Simulation summary

## wurtzite aluminum nitride (P6_3mc), B(Al)-B(Al), charge -1, spin 1/2, about C1 symmetry, nucleus: Al with 4 N at 1.90 to 1.96 Å, 3.06 Å from the atom with the most spin
DFT-HSE06 results
remark: this charge is never the stable one
e²qQ/h of ²⁷Al: 4.16 MHz
EFG asymmetry (Vxx − Vyy)/Vzz: 0.44
N↑ − N↓ in the atom's Voronoi cell: 0.016 electrons
Ns↑ − Ns↓ in the atom's PAW sphere: 0.003 electrons
p-orbital spin population in the atom's PAW sphere: 0.004 electrons
atomic d spin population ρd (PAW sphere): 0.002 electrons

## complexation equilibrium [Fe(C2O4)(H2O)4](aq) + C2O4²⁻(aq) ⇌ [Fe(C2O4)2(H2O)2]²⁻(aq) + 2 H2O, ligand, in any protonation state: oxalate
r2SCAN-D4/SMD//B3LYP-D4 with no outer waters results
remark: the same calculation in ωB97M-V/SMD missed its lab check; the method's mean absolute error on like measurements is 10.1 log units
decadic logarithm of the complexation constant at 25 °C: 10.4

## a-InGaZnO (In:Ga:Zn = 2:3:1), Ga atom (neighbours O at 1.85, 1.92, 1.94 and 2.00 Å; H at 1.70 Å; nearest metal Ga at 2.90 Å; 1.7 Å from the defect) at interstitial H (charge -1; as H on metal; nearest metals Ga at 1.7 Å, Zn at 1.8 Å, Ga at 2.7 Å, Ga at 3.1 Å and In at 3.2 Å)
DFT-r2SCAN results
remark: not checked against measurements; a learned potential made the glass; usually not the lowest form at this charge; without the cell's charged background, about 0.2 eV higher per unit of positive charge; with the core hole its sign may differ
initial-state Ga 1s binding energy relative to the average for gallium in the defect-free film: 0.06 eV
Ga 1s binding energy shift in the initial-state approximation, relative to the same atom without the defect: 0.01 eV

## H-saturated Si(111) (one H per top Si) after 7.8 nm⁻² of exchange, Br replacing H, one impact of a neutral 25 eV Ar atom, incident along the normal, aimed at a point 0.1 Å from the highest Si atom, on a line that passes 0.10 Å from Br 2.2 Å above the top and 0.10 Å from Si at the top, slab at 0 K, at the moment of the greatest force on the projectile
r2SCAN molecular dynamics results
remark: one trajectory, not a mean
force acting on the projectile: 54.2 eV/Å
d(projectile–nearest Br): 1.56 Å
projectile depth below the topmost host atom (negative if above): -3.62 Å
projectile kinetic energy Ek: 1.65 eV